DFT results

Crystal & Space group & System & Theory & Electronic DOS in a window of about ±0.4 eV centered on the Fermi energy [states/eV per atom] \\
\hline
Si₄C₃Ge & #6 & - & SCAN & 0.085 \\
AgCu₂I₄ & #82 & tellurium dopant on an iodine site, 1 in 20 & TM & 0.768 \\
Sc₂IrCo₃ & #166 & neutral scandium-on-iridium antisite defect, 24-atom cell & LDA (VWN) & 1.207 \\
ordered InP₀.₅Sb₀.₅ & #156 & tellurium dopant on a phosphorus site, 1 in 9 & HSEsol & 0.140 \\
Ta₂GaC & #160 & - & DFT (LDA) & 0.321 \\
Hf3Zr3Ti2N8 & Cm & neutral N vacancy (next to 4 Hf, 1 Ti and 1 Zr), 48-atom cell & rev-vdW-DF2 & 0.381 \\
TaMoN & #129 & gold dopant on a molybdenum site, 1 in 8 & DFT-r2SCAN & 0.352 \\
LaCu₂GeSi & #107 & neutral silicon monovacancy, 25-atom cell & DFT-r2SCAN & 0.322 \\
Zr₂NiZn₃ & #194 & tungsten dopant on a zirconium site, 1 in 12 & AM05 & 0.912 \\
SrMgAuAg & #160 & hafnium dopant on a strontium site, 1 in 13 & r2SCAN+SOC & 0.445 \\
CoPtZn₂ & #225 & copper dopant on a zinc site, 1 in 16 & vdW-DF2 & 0.672 \\
BaPd₂Ge & #194 & neutral palladium monovacancy, 32-atom cell & r2SCAN+SOC & 0.552 \\